Task: estimate the r2SCAN result for the (010) facet of monoclinic Pb3SSe2 in C2/c, No. 15 (6.4 Å thick film).
Answer: work function 4.32 eV

Q: What does HSE06 give for a (10-10) film of CaSn2 (thickness: approx. 12 Å) (remark: doubtful)?
A: The work function is 4.48 eV.

Q: What does r2SCAN give for the (110) facet of cubic AuAgSb in F-43m, No. 216 (18.2 Å thick film)?
A: The work function is 4.79 eV.

Task: estimate the PBEsol result for the (101) facet of tetragonal Y3ScAg2 in P4/mmm, No. 123 (10.2 Å thick film).
Answer: work function 3.47 eV

Task: estimate the PBEsol result for the (11-20) facet of hexagonal SrAl2As2 in P6_3/mmc, No. 194 (6.0 Å thick film).
Answer: work function 4.01 eV

Q: What does PBEsol give for the (100) facet of orthorhombic MnAl in Pmma, No. 51 (8.5 Å thick film)?
A: The work function is 4.71 eV.

Q: What does HSE06 give for the (100) surface of HfTi2Al2 in P4/mbm (14.7 Å film)?
A: The work function is 3.93 eV.

Q: What does HSE06 give for the (11-20) surface of Be6NiZn in R-3m (7.3 Å film)?
A: The work function is 5.03 eV.

Q: What does r2SCAN give for the (11-20) surface of Zr2WVC4 in R3m (4.7 Å film)?
A: The work function is 3.79 eV.

Q: What does MGGAC give for the (110) surface of Nb2VAu in P4/mmm (9.1 Å film)?
A: The work function is 4.43 eV.

Q: What does HISS give for the (110) facet of tetragonal Co2NiCu2 in I4mm, No. 107 (6.9 Å thick film)?
A: The work function is 4.08 eV.

Task: estimate the LDA result for the (11-20) surface of SrAu2Cu in R-3m (11.1 Å film).
Answer: work function 3.98 eV